compound; symmetry; system; method; calculated gap at face [eV]
Ag2VO(P2O7); P21/c; (100)-oriented surface, outermost layer O (out of AgO), subsurface Ag (out of AgO) and OP; r²SCAN+U; 1.99
(10-1) MnGe2F6 surface; P21/c; outermost layer F, subsurface F and F; r²SCAN+U; 4.35
(01-12) ilmenite CdSnO3 surface; R-3; outermost layer O, subsurface O and Cd; DFT-r2SCAN; 1.41
(100) C10H18Cu2N4O10 surface; P-1; outermost layer H (out of CuH2C), subsurface H (out of HO2), N (out of NH), H (out of NH), 2 O (out of HO2), CuHC (out of CuH2C) and H; r²SCAN+rVV10; 1.41
(001) BaZn(CN2)2 surface; Pbca; outermost layer N, subsurface C; DFT-r2SCAN; 3.12
linnaeite (Co3S4); -; (111)-oriented surface, outermost layer half a layer of Co, subsurface S; DFT-r2SCAN; 0.00
(11-20) AcCl3 surface; P63/m; outermost layer Cl, subsurface Cl; r²SCAN+rVV10; 5.31
(100) VRhAs surface; Pnma; outermost layer V, subsurface Rh; DFT-r2SCAN; 0.00
(10-10) RbMg(CO3)F surface; P-62m; outermost layer O, subsurface Rb; DFT-r2SCAN; 4.27
Bi2Ge2O7; C2/m; (001) surface, ending in half a plane of Bi over 3 O; DFT-r2SCAN; 2.43
KNOF2; Pnma; (100) surface, ending in 2 F over K; DFT-r2SCAN; 3.32
(110) Na2TiCl4 surface; Pbam; outermost layer Na, subsurface Cl; r²SCAN+U; 1.97
(31-1) KTlO surface; C2/m; outermost layer KTlO, subsurface KTlO; DFT-r2SCAN; 1.50
(91-1) KCr5S8 surface; C2/m; outermost layer KCr5S8, subsurface KCr5S8; DFT-r2SCAN; 0.49
(110) Sr3Fe2O8 surface; C2/m; outermost layer half a layer of Sr, subsurface Sr and O; DFT-r2SCAN; 0.33
(100) CsSbS2 surface; P21/c; outermost layer Sb, subsurface S; r²SCAN+rVV10; 2.01